DFT results

| crystal | symmetry | system | theory | E_vac − E_CBM [eV] |
|---|---|---|---|---|
| perovskite magnesium metagermanate | - | (100) face, 10.3 Å thick film | PBEsol+D3(BJ) | 4.3 |
| AlAsGa2Sb2 | P3m1 | (11-20) face, 8.5 Å thick film | DFT (PBEsol) | 4.1 |